DFT results

silanol-terminated SiO2(101) in the α-cristobalite structure, αOH = 4.9 OH/nm² (single silanols only), reaction O-Ni(C5H5)* + HCOOH → O-Ni(O2CH)* + CpH (co-reactant's ligand exchange; following O-H* + NiCp2 → O-Ni(C5H5)* + CpH; the grafted Ni is bonded to one O of the surface), 1.63 nm² cell by rev-vdW-DF2//r2SCAN+rVV10 (remark: r2SCAN+rVV10 missed its lab check on barriers; a barrierless path may exist; a higher saddle may lie on the way; a spin crossing wasn't calculated; the path ends above the lowest product, and the step's own rise may be far lower) => overall activation energy, largest rise from any state to a later one, with desorption included 2.00 eV